First-principles data

Q: What does an optimally tuned hybrid (PBE-based, with a spin-orbit correction) give for SbAs3O6 (space group P21)?
A: The calculated excess of the least direct gap over the band gap, by the optimally tuned hybrid is 0.18 eV.

Q: What does an optimally tuned hybrid (PBE-based) give for Ni2In-type CaF2?
A: The calculated excess of the least direct gap over the band gap, by the optimally tuned hybrid is 0.00 eV, the tuned share of exact exchange at short range is 43.3 % and the spread of the Wannier function that it's tuned on is 0.64 Å².